Calculated properties

We ran harmonic transition-state theory on optB88-vdW//rev-vdW-DF2 on hfac* + CH₃OH* → Hhfac* + CH₃O* on Ir(211) (Hhfac: hexafluoroacetylacetone (enol), hfac: hexafluoroacetylacetonate) (remark: the same calculation in rev-vdW-DF2 missed its lab check on barriers) and found that its log10 k_fwd (s⁻¹ per site, unit coverages) at 200 °C is 11.0, its log10 k_fwd (s⁻¹ per site, unit coverages) at 300 °C is 11.0, its log10 k_fwd (s⁻¹ per site, unit coverages) at 400 °C is 11.1 and its lg(k_rev/s⁻¹) at 300 °C, site-normalised, unit coverages is 9.0.
When the reaction AlH2(acac)* → AlH(acac)* + H* on Al/Cu-terminated η2-CuAl(001) (axes b < c < a) (acac: acetylacetonate) is calculated with harmonic transition-state theory on RPBE//rev-vdW-DF2, the log10 k_fwd (s⁻¹) at 200 °C is 7.9, the log10 k_fwd (s⁻¹) at 300 °C is 8.9, the log10 k_fwd (s⁻¹) at 400 °C is 9.5, the lg(k_rev/s⁻¹) at 300 °C, site-normalised, unit coverages is 8.6 and the log10 of the reactive uptake coefficient per gas-surface collision at T = 300 °C is -1.8.
We ran harmonic transition-state theory on rev-vdW-DF2 on the reaction AlH3(N(CH3)3)* → AlH2(N(CH3)3)* + H* on Al-terminated RuAl(100) precovered with 3.1 (Cp) per nm² (1.61 nm² surface supercell) (remark: this method missed its lab check on clean surfaces' barriers; may be too fast, as any rise to the separated fragments isn't counted) and found that its log10 k_fwd (s⁻¹) at 200 °C is 1.8, its log10 k_fwd (s⁻¹) at 300 °C is 3.9, its log10 k_fwd (s⁻¹) at 400 °C is 5.4 and its common logarithm of the reaction probability per surface collision from the gas phase at 300 °C, layer blocking not included is -5.0.
When the dissociation of BH₂N(C(CH₃)(NCH₃))(CH₃)* into Me-amd* and BH₂* on Ru(101̄5) (Me-amd: N,N'-dimethylacetamidinate) is calculated with harmonic transition-state theory on r2SCAN+rVV10//rev-vdW-DF2 (remark: the same calculation in rev-vdW-DF2 missed its lab check on barriers; a lower, chelated state may have been missed), the log10 k_fwd (s⁻¹) at 200 °C is 5.4, the log10 k_fwd (s⁻¹) at 300 °C is 6.9 and the log10 k_fwd (s⁻¹) at 400 °C is 7.9.
We ran harmonic transition-state theory on RPBE//rev-vdW-DF2 on the surface reaction CO₂(a) → CO(a) + O(a) on Mo(321) at a pre-existing CO coverage of 9.0 nm⁻² (1.11 nm² surface supercell) (remark: the layer rearranges into a higher form than its reference, and a lower one may exist; the layer has a lower arrangement that the search missed; the barrier may be far too high, as the path may not begin at the reactant's lowest pose; the search may have missed a lower arrangement of the layer) and found that its log10 k_fwd (s⁻¹) at 200 °C is 9.2, its log10 k_fwd (s⁻¹) at 300 °C is 10.0 and its log10 k_fwd (s⁻¹) at 400 °C is 10.6.
When surface-bound SiI₂N(C(CH₃)(NCH(CH₃)₂))(CH(CH₃)₂) splitting into surface-bound iPr-amd and SiI₂ on NiSi(010) with Ni/Si termination (axes b < a < c) (iPr-amd: N,N'-diisopropylacetamidinate) is calculated with harmonic transition-state theory on optB88-vdW//rev-vdW-DF2 (remark: the same calculation in rev-vdW-DF2 missed its lab check on barriers), the log10 k_fwd (s⁻¹) at 200 °C is 6.5, the log10 k_fwd (s⁻¹) at 300 °C is 7.6, the log10 k_fwd (s⁻¹) at 400 °C is 8.4 and the lg(k_rev/s⁻¹) at 300 °C, site-normalised, unit coverages is -3.1.
We ran harmonic transition-state theory on r2SCAN+rVV10//rev-vdW-DF2 on the reaction Rh(hfac)(CO)2* → Rh(hfac)(CO)* + CO* on Rh(111) precovered with 4.5 C2H5 per nm² (1.57 nm² cell, hfac: hexafluoroacetylacetonate) (remark: the same calculation in rev-vdW-DF2 missed its lab check on clean surfaces' barriers; the slab's lower magnetic state isn't used; may be too fast, as any rise to the separated fragments isn't counted) and found that its log10 k_fwd (s⁻¹) at 200 °C is 12.4, its log10 k_fwd (s⁻¹) at 300 °C is 12.5, its log10 k_fwd (s⁻¹) at 400 °C is 12.5 and its common logarithm of the reaction probability per surface collision from the gas phase at 300 °C, layer blocking not included is 0.0.